Compound & System & Theory & Remark & Co 2p3/2 binding energy (referenced to the Fermi level, calibrated to one measured line) [eV] \\
\hline
adsorbate-free (111) surface of CoSi$_2$ with Si/Co/Si as its top three atomic layers & surface Co atom (bonded to 6 Si, and to C of the adsorbate; 0.1 Å below the adsorbate-free surface's top heavy atom) beside intact adsorbed CoCp(CO)2, coverage 0.91 per nm² & r2SCAN ΔSCF on r2SCAN+rVV10 geometries & its lab check passed, but had no case like this; partly dissociated, with a bond stretched by over 18%; its calibration, in a metal, may not carry over & 778.85 \\
clean Co(0001) & surface Co atom (bonded to H and 9 Co; level with the adsorbate-free surface's top heavy atom; one of 3 alike) beside reacted HCl (split into Cl (on Co) and H (on Co)), coverage 1.19 per nm² & RPBE ΔSCF on r2SCAN+rVV10 geometries & its calibration, in a metal, may not carry over; other products may be lower; about the mean of a spin-split line & 778.18 \\
clean Rh(111) & Co atom (bonded to 7 C, and to Rh of the surface) of intact adsorbed CoCp(CO)2, coverage 1.01 per nm² & RPBE ΔSCF on r2SCAN+rVV10 geometries & its lab check passed, but had no case like this; its calibration, in a metal, may not carry over; at best metastable, as a reacted form is lower; less sure for a transition metal in a compound & 778.77 \\
bare Ir(111) & Co atom (bonded to 7 C, and to 2 Ir of the surface) of intact adsorbed CoCp(CO)2, coverage 0.98 per nm² & r2SCAN ΔSCF on r2SCAN+rVV10 geometries & its lab check passed, but had no case like this; partly dissociated, with a bond stretched by over 18%; its calibration, in a metal, may not carry over; at best metastable, as a reacted form is lower; less sure for a transition metal in a compound & 778.85 \\